First-principles data

crystal	system	theory	result
first transition state in the aqueous cleavage of the Si-O bond of Si(OSiH3)2(OH)-OH (a cluster model of SiO2) by HF with H3PO4	3 further explicit waters, etchant at 1 mol/L, its parts already together, associative path; at this point: Si-F forms and H transfer	B3LYP-D4/C-PCM	Si–O(leaving group) distance 1.655 Å; modulus of the imaginary frequency ωi 154 1/cm; forming Si–F bond distance 2.188 Å; bond angle between the attacking and departing groups 83 degrees
the third transition state in the aqueous cleavage of the Si-O bond of Si(NH2)2(OH)-OSiH3 (a cluster model of silicon oxynitride) by F⁻ with NH4⁺	3 further explicit waters, etchant at 1 mol/L, its parts already together, associative path; at this point: Si-F forms	B3LYP-D4/C-PCM	Si–O(leaving group) distance 1.669 Å; modulus of the imaginary frequency ωi 149 1/cm; forming Si–F bond distance 2.497 Å; bond angle between the attacking and departing groups 170 degrees
first transition state in the aqueous cleavage of the Si-O bond of Si(CH3)F2-OSiH3 (a cluster model of a low-k organosilicate) by F⁻	3 further explicit waters, etchant at 1 mol/L, associative path; at this point: Si-F forms	B3LYP-D4/C-PCM	Si–O(leaving group) distance 1.625 Å; modulus of the imaginary frequency ωi 127 1/cm; forming Si–F bond distance 2.358 Å; bond angle between the attacking and departing groups 81 degrees
the third transition state in the aqueous cleavage of the Si-O bond of SiF3-OSi(OH)3 (a cluster model of SiO2) by H3PO4	6 further explicit waters, etchant at 1 mol/L, associative path; at this point: H transfer	B3LYP-D4/C-PCM	Si–O(leaving group) distance 1.794 Å; modulus of the imaginary frequency ωi 387 1/cm
third intermediate in the aqueous cleavage of the Si-O bond of Si(NH2)2(OH)-OSiH3 (a cluster model of silicon oxynitride) by HF2⁻ with NH4⁺	3 further explicit waters, etchant at 1 mol/L, its parts already together, associative path; at this point: adduct	B3LYP-D4/C-PCM	Si–O(leaving group) distance 1.744 Å
third intermediate in the aqueous cleavage of the Si-O bond of Si(OSi(OH)3)F2-OSi(OH)3 (a cluster model of SiO2) by HF2⁻	3 further explicit waters, etchant at 1 mol/L, associative path; at this point: adduct	B3LYP-D4/C-PCM	Si–O(leaving group) distance 1.952 Å
second transition state in the aqueous cleavage of the Si-O bond of SiF3-OHf(OH)3 (a cluster model of a silicate of Hf) by HF with H3O⁺	3 further explicit waters, etchant at 1 mol/L, its parts already together, associative path; at this point: 2 H transfers	B3LYP-D4/C-PCM	Si–O(leaving group) distance 1.653 Å; modulus of the imaginary frequency ωi 547 1/cm
second transition state in the aqueous cleavage of the Si-O bond of SiF3-OH by H3PO4	3 further explicit waters, etchant at 1 mol/L, associative path; at this point: H transfer	B3LYP-D4/C-PCM	Si–O(leaving group) distance 1.778 Å; modulus of the imaginary frequency ωi 473 1/cm
first TS of the aqueous Si(OH)₃-OSi(OH)₃ + H₃PO₄ reaction (Si-O bond breaking, cluster model of SiO₂)	no further explicit waters, etchant at 1 mol/L, associative path; at this point: Si-O forms and H transfer	B3LYP-D4/C-PCM	Si–O(leaving group) distance 1.780 Å; modulus of the imaginary frequency ωi 332 1/cm; forming Si–O bond distance 1.846 Å; bond angle between the attacking and departing groups 86 degrees
first transition state in the aqueous cleavage of the Si-O bond of SiF-O at a corner of the cage Si4O6, whose other corners bear H (a cluster model of SiO2) by water (helped by H3PO4)	3 further explicit waters, etchant at 1 mol/L, associative path; at this point: Si-O forms	B3LYP-D4/C-PCM	Si–O(leaving group) distance 1.645 Å; modulus of the imaginary frequency ωi 79 1/cm; forming Si–O bond distance 2.529 Å; bond angle between the attacking and departing groups 80 degrees